DFT results

formula  space group  method  remark  electron band mass [m_e]
tetragonal CsPb<sub>2</sub>Cl<sub>5</sub>  I4/mcm  LDA  doubtful: the result may have an error that comes from the set-up or the analysis  0.60
hexagonal B<sub>2</sub>NP  P-6m2  vdW-DF  doubtful: the gap is so narrow that the bands may be inverted  0.07